Simulation summary

With PET-OMat-S+D3(BJ) (machine-learned potential), we obtain for MgZnSe2 (space group R3m) a formation energy of -0.92 eV per atom.